Calculated properties

At the HSE06 on r2SCAN geometries level, an In atom (neighbours O at 2.01, 2.08, 2.09 and 2.11 Å; nearest metal Zn at 3.02 Å; 3.68 Å from the defect) at interstitial H (charge 0; as H on metal; nearest metals Zn at 1.8 Å, Ga at 3.1 Å, Zn at 3.2 Å, In at 3.2 Å and In at 3.3 Å) in low-density a-InGaZnO₄ (ρ = 5.24 g/cm³) (remark: a learned potential made the glass; this method's Ga and In couplings were 30 to 70% too small in two measured radicals; the isotropic part lacks core polarization; this form is never the stable one in HSE06) shows an isotropic ¹¹⁵In hyperfine coupling of -7.9 MHz, a principal ¹¹⁵In hyperfine value (smallest in size) of -7.1 MHz, a principal ¹¹⁵In hyperfine value (middle in size) of -8.0 MHz and a principal ¹¹⁵In hyperfine value (largest in size) of -8.5 MHz.